Calculated properties

- PbSiP2 (I-42d): HISS volume 22 Å³/atom
- ordered CdS₀.₅Te₀.₅ (Pmn2₁, orthorhombic), at 1 GPa: SCAN+rVV10 volume 29 Å³/atom